DFT results

The (010) face of Mg2B [No. 12] (slab thickness = 9.4 Å) was studied in hybrid DFT (HSE06) (remark: doubtful), where its electronic density of states near the Fermi level (within about 0.2 eV) equals 0.278 states/eV per atom.
Within DFT-PBEsol, the (110) surface of Cu5Al4 [I4/mmm] (11.1 Å film) is found to have an electronic density of states near the Fermi level (within about 0.2 eV) of 0.416 states/eV per atom.
The (11-20) face of BaPd2Ga [No. 166] (slab thickness = 8.8 Å) was studied in r2SCAN+SOC (remark: doubtful), where its electronic density of states near the Fermi level (within about 0.2 eV) equals 0.511 states/eV per atom.
NbWMo2 [No. 71] was studied in HISS, where its electronic density of states near the Fermi level (within about 0.2 eV) equals 0.320 states/eV per atom and its average vF equals 8.964 10⁵ m/s.
ZrCl (zirconium(I) chloride) [No. 164] was studied in HSE06+D3(BJ), where its electronic density of states near the Fermi level (within about 0.2 eV) equals 0.486 states/eV per atom and its average vF equals 2.794 10⁵ m/s.
The (110) face of VWFe2 [No. 123] (slab thickness = 7.8 Å) was studied in DFT-PBEsol, where its electronic density of states near the Fermi level (within about 0.2 eV) equals 1.049 states/eV per atom.
Within DFT (r2SCAN), the (11-20) face of CaNbB4 [No. 191] (slab thickness = 9.3 Å) is found to have an electronic density of states near the Fermi level (within about 0.2 eV) of 0.345 states/eV per atom.
The (100) face of Au3GeSb [No. 2] (slab thickness = 8.5 Å) was studied in hybrid DFT (HSE06), where its electronic density of states near the Fermi level (within about 0.2 eV) equals 0.279 states/eV per atom.
Within DFT-PBEsol, a thin film exposing the (10-10) face of Zr2NiZn3 (~9 Å thick, indexed on the ordered crystal's axes, outermost Zn replaced by Li) is found to have an electronic density of states near the Fermi level (within about 0.2 eV) of 0.911 states/eV per atom, a spin polarization near the Fermi level of 1.36 % and a largest on-site spin moment of 0.385 μ_B.
Within DFT-PBEsol, MgHf2Ir3 [P4/mmm] is found to have an electronic density of states near the Fermi level (within about 0.2 eV) of 0.455 states/eV per atom.
The (110) face of cubic Rb3Bi [No. 225] (slab thickness = 15.8 Å) was studied in r2SCAN+SOC, where its electronic density of states near the Fermi level (within about 0.2 eV) equals 0.468 states/eV per atom.
Within DFT (r2SCAN), the (110) face of V2MoMn [No. 225] (slab thickness = 4.2 Å) is found to have an electronic density of states near the Fermi level (within about 0.2 eV) of 1.056 states/eV per atom.
Within vdW-DF3-opt2, SrCo2GeN [No. 63] is found to have an electronic density of states near the Fermi level (within about 0.2 eV) of 0.516 states/eV per atom.
Within hybrid DFT (HSE06), the (100) face of U2Co2In [No. 127] (slab thickness = 3.7 Å) is found to have an electronic density of states near the Fermi level (within about 0.2 eV) of 0.855 states/eV per atom.
Within DFT-PBEsol, the (10-10) surface of Ti2TaCu6 [P6/mmm] (12.6 Å film) is found to have an electronic density of states near the Fermi level (within about 0.2 eV) of 0.923 states/eV per atom.
A (010) film of MoRuNi (about 8 Å thick (on the ordered crystal's own axes), with Co for the outermost Ni) was studied in DFT (r2SCAN), where its electronic density of states near the Fermi level (within about 0.2 eV) equals 0.834 states/eV per atom, its spin polarization near the Fermi level equals -16.18 % and its largest on-site spin moment equals 1.789 μ_B.
The (10-11) face of W6Ag [No. 148] (slab thickness = 7.8 Å) was studied in TM, where its electronic density of states near the Fermi level (within about 0.2 eV) equals 0.873 states/eV per atom.
Within DFT-PBEsol, the (001) face of ScGaAl [No. 62] (slab thickness = 7.9 Å) is found to have an electronic density of states near the Fermi level (within about 0.2 eV) of 0.631 states/eV per atom.
Within DFT (r2SCAN), YScPt2 [Fm-3m] is found to have an electronic density of states near the Fermi level (within about 0.2 eV) of 0.548 states/eV per atom and an average vF of 7.537 10⁵ m/s.
Within hybrid DFT (HSE06), a (101) film of Zr3Fe2Au (about 9 Å thick (on the ordered crystal's own axes), with Mn for the outermost Fe) is found to have an electronic density of states near the Fermi level (within about 0.2 eV) of 0.581 states/eV per atom, a spin polarization near the Fermi level of 8.10 % and a largest on-site spin moment of 4.273 μ_B.
The (110) surface of Y5PdAl4 [P4/mmm] (7.5 Å film) was studied in DFT (r2SCAN), where its electronic density of states near the Fermi level (within about 0.2 eV) equals 0.974 states/eV per atom.
Within HSE12s, the (10-10) face of Zr3PtCu2Al3 [No. 189] (slab thickness = 5.7 Å) is found to have an electronic density of states near the Fermi level (within about 0.2 eV) of 0.738 states/eV per atom.
The (110) face of VO2 (vanadium(IV) oxide) [No. 63] (slab thickness = 4.7 Å) was studied in DFT-PBEsol, where its electronic density of states near the Fermi level (within about 0.2 eV) equals 0.497 states/eV per atom, its spin polarization near the Fermi level equals 96.72 % and its largest on-site spin moment equals 1.293 μ_B.
Within DFT-PBEsol, a thin film exposing the (110) face of PdSn (roughly 10 Å in thickness, outermost Sn sites occupied by Si) is found to have an electronic density of states near the Fermi level (within about 0.2 eV) of 0.345 states/eV per atom.
Within DFT (r2SCAN), a thin film exposing the (100) face of CaRuSn (~9 Å thick, indexed on the ordered crystal's axes, outermost Ca replaced by Y) is found to have an electronic density of states near the Fermi level (within about 0.2 eV) of 0.683 states/eV per atom.
Within DFT (r2SCAN), the (101) face of Rh5AgIn4 [No. 123] (slab thickness = 12.5 Å) is found to have an electronic density of states near the Fermi level (within about 0.2 eV) of 0.494 states/eV per atom.
Y2InSn2 [No. 127] was studied in OFR2 (remark: doubtful), where its electronic density of states near the Fermi level (within about 0.2 eV) equals 0.584 states/eV per atom.
The (0001) surface of Zn6InGa8 [R-3] (9.4 Å film) was studied in DFT-PBEsol, where its electronic density of states near the Fermi level (within about 0.2 eV) equals 0.398 states/eV per atom.
The (001) surface of VB3 [C2/m] (5.5 Å film) was studied in DFT-PBEsol, where its electronic density of states near the Fermi level (within about 0.2 eV) equals 0.177 states/eV per atom.
The (11-20) face of Ti4InBiN2 [No. 187] (slab thickness = 6.4 Å) was studied in r2SCAN+SOC, where its electronic density of states near the Fermi level (within about 0.2 eV) equals 0.629 states/eV per atom.
The (110) face of NbW2Mo [No. 216] (slab thickness = 6.7 Å) was studied in r2SCAN+SOC, where its electronic density of states near the Fermi level (within about 0.2 eV) equals 0.959 states/eV per atom.
The (110) face of MnCo5 [No. 123] (slab thickness = 6.9 Å) was studied in DFT-PBEsol (remark: doubtful), where its electronic density of states near the Fermi level (within about 0.2 eV) equals 1.415 states/eV per atom.